Computed values

r²SCAN shifted to the HSE06 gap run on Ac2MnO2Se2 in #115 finished: refractive index perpendicular to the c axis at 589 nm = 2.44, n_c(589 nm) = 2.33
r²SCAN shifted to the HSE06 gap run on Al4SnO7 in #31 finished: RI at 589 nm (along a) = 1.79, RI at 589 nm (along b) = 1.78, n_c(589 nm) = 1.74
r²SCAN+rVV10 shifted to the HSE06 gap run on AgBiSBr2 in #63 finished: RI at 589 nm (along a) = 3.13, RI at 589 nm (along b) = 2.96, n_c(589 nm) = 3.10
r²SCAN+U shifted to the HSE06 gap run on LaCrF6 in #166 finished: refractive index perpendicular to the c axis at 589 nm = 1.62, n_c(589 nm) = 1.66
r²SCAN+U shifted to the HSE06 gap run on Bi2NiScO6 in #7 finished: RI at 589 nm (along b) = 2.17, refractive index at 17° from [001] at a wavelength of 589 nm = 2.09, n(589 nm) at 17° from the a axis = 2.34
r²SCAN+rVV10 shifted to the HSE06 gap run on PrHI2 in #160 finished: refractive index perpendicular to the c axis at 589 nm = 2.42, n_c(589 nm) = 2.38
r²SCAN+rVV10 shifted to the HSE06 gap run on C14H9CuN6S in #40 finished: RI at 589 nm (along a) = 1.78, RI at 589 nm (along b) = 1.98, n_c(589 nm) = 1.85
r²SCAN shifted to the HSE06 gap+SOC run on Fr2PtPo2 in #71 finished: RI at 589 nm (along a) = 3.79, RI at 589 nm (along b) = 3.23, n_c(589 nm) = 2.52
r²SCAN+U shifted to the HSE06 gap run on ZnNiPdO4 in #74 finished: RI at 589 nm (along a) = 2.74, RI at 589 nm (along b) = 2.94, n_c(589 nm) = 2.92
r²SCAN+rVV10 shifted to the HSE06 gap run on C12H12BBrCdN8 in #85 finished: refractive index perpendicular to the c axis at 589 nm = 1.80, n_c(589 nm) = 1.75
r²SCAN+rVV10 shifted to the HSE06 gap run on CsCaBiCl6 in #149 finished: refractive index perpendicular to the c axis at 589 nm = 1.78, n_c(589 nm) = 1.77
r²SCAN shifted to the HSE06 gap+SOC run on K2AcBiS4 in #10 finished: refractive index approximately perpendicular to (001) at a wavelength of 589 nm = 2.54, n(589 nm) at 3° from the a axis = 2.77, RI at 589 nm (along b) = 2.89
r²SCAN+U+rVV10 shifted to the HSE06 gap run on MgInTiCl6 in #9 finished: n(589 nm) at 4° from the a axis = 1.94, RI at 589 nm (along b) = 1.95, refractive index approximately perpendicular to (001) at a wavelength of 589 nm = 2.01
r²SCAN+rVV10 shifted to the HSE06 gap run on KNaGa2Cl8 in #148 finished: refractive index perpendicular to the c axis at 589 nm = 1.70, n_c(589 nm) = 1.69
r²SCAN shifted to the HSE06 gap+SOC run on BaSr3Bi2O in #107 finished: refractive index perpendicular to the c axis at 589 nm = 3.27, n_c(589 nm) = 3.67
r²SCAN+rVV10 shifted to the HSE06 gap run on Pu(HF2)F3 in #15 finished: n(589 nm) at 32° from the a axis = 1.49, refractive index at 11° from [001] at a wavelength of 589 nm = 1.54, RI at 589 nm (along b) = 1.62
r²SCAN shifted to the HSE06 gap run on ZnNiOS in #186 finished: refractive index perpendicular to the c axis at 589 nm = 2.82, n_c(589 nm) = 2.69
r²SCAN+rVV10 shifted to the HSE06 gap run on Cs2AgLaI6 in #164 finished: refractive index perpendicular to the c axis at 589 nm = 2.09, n_c(589 nm) = 2.08
r²SCAN+U shifted to the HSE06 gap run on MgV3O6 in #1 finished: refractive index at 20° from [001] at a wavelength of 589 nm = 2.39, principal refractive index at 589 nm approximately along b* = 3.01, n(589 nm) at 7° from the a axis = 3.39
r²SCAN shifted to the HSE06 gap run on Na3La9O3(BO3)8 in #189 finished: refractive index perpendicular to the c axis at 589 nm = 1.88, n_c(589 nm) = 1.82
r²SCAN+rVV10 shifted to the HSE06 gap run on K2BaCdBiSb in #26 finished: RI at 589 nm (along a) = 4.20, RI at 589 nm (along b) = 3.81, n_c(589 nm) = 3.69
r²SCAN shifted to the HSE06 gap run on NaCdF3 in #161 finished: refractive index perpendicular to the c axis at 589 nm = 1.47, n_c(589 nm) = 1.46
r²SCAN shifted to the HSE06 gap run on La2TeF4 in #166 finished: refractive index perpendicular to the c axis at 589 nm = 2.23, n_c(589 nm) = 2.28
r²SCAN+rVV10 shifted to the HSE06 gap run on K2Tl3GaBr6 in #12 finished: refractive index at 48° from [001] at a wavelength of 589 nm = 2.12, RI at 589 nm (along b) = 2.13, n(589 nm) at 34° from the a axis = 2.14
r²SCAN+rVV10 shifted to the HSE06 gap run on Si(NH3)2F4·2NH3 in #64 finished: RI at 589 nm (along a) = 1.42, RI at 589 nm (along b) = 1.42, n_c(589 nm) = 1.45
r²SCAN shifted to the HSE06 gap run on BaTa2O6 in #123 finished: refractive index perpendicular to the c axis at 589 nm = 2.19, n_c(589 nm) = 2.16
r²SCAN shifted to the HSE06 gap run on Ba2SrCu2HgO6 in #123 finished: refractive index perpendicular to the c axis at 589 nm = 2.87, n_c(589 nm) = 2.21
r²SCAN shifted to the HSE06 gap run on AgCrGeS3 in #63 finished: RI at 589 nm (along a) = 3.68, RI at 589 nm (along b) = 3.76, n_c(589 nm) = 3.92
r²SCAN+rVV10 shifted to the HSE06 gap run on CsCaTaS4 in #11 finished: refractive index approximately perpendicular to (001) at a wavelength of 589 nm = 2.22, RI at 589 nm (along b) = 2.25, n(589 nm) at 7° from the a axis = 2.29
r²SCAN+rVV10 shifted to the HSE06 gap run on C6H16Cl2N2O3 in #4 finished: n(589 nm) at 30° from the a axis = 1.55, RI at 589 nm (along b) = 1.58, refractive index at 47° from [001] at a wavelength of 589 nm = 1.60
r²SCAN shifted to the HSE06 gap run on RbTa3O6(SeO3)2 in P-3m1 finished: refractive index perpendicular to the c axis at 589 nm = 2.06, n_c(589 nm) = 1.87
r²SCAN+rVV10 shifted to the HSE06 gap run on AuAlTe2 in #49 finished: RI at 589 nm (along a) = 2.90, RI at 589 nm (along b) = 3.31, n_c(589 nm) = 3.35